HSE06 predicts that interstitial Ge (Ge$_\text{i}$) in Si (charge +1, spin 1/2, about C3v symmetry, nucleus: Si with 4 Si at 2.35 to 2.38 Å, 5.09 Å from the atom with the most spin) (remark: this charge is never the stable one; probably depends on the cell's size; rough, as it's sensitive to the k-mesh; the isotropic part lacks core polarization) has a ²⁹Si HFC A$_{xx}$ (principal value of smallest magnitude) of -21.5 MHz, a ²⁹Si hyperfine parameter A$_2$ (principal values ordered by magnitude) of -21.5 MHz and a largest-magnitude principal component of A(²⁹Si) of -31.8 MHz.